IrSi [No. 62], ideal stoichiometry | RPBE + transition-state theory with r2SCAN vibrations (remark: the same calculation in r2SCAN missed its lab check on diffusion in compounds; the perfect crystal would probably distort at 0 K; the crystal distorts easily, so it may depend on the cell; may not be converged with the cell's size; a lower path may exist) | -d ln D/d(1/k$_{BT}$) at 300 °C, D being the net-transport (not tracer) diffusivity of Ir along b: 3.50 eV | log₁₀ of the b-axis Ir diffusivity for net mass transport (not the tracer diffusivity) in cm²/s at 100 °C: -51.6 | log₁₀ of the b-axis Ir diffusivity for net mass transport (not the tracer diffusivity) in cm²/s at 300 °C: -35.2 | log₁₀ of the b-axis Ir diffusivity for net mass transport (not the tracer diffusivity) in cm²/s at 400 °C: -30.6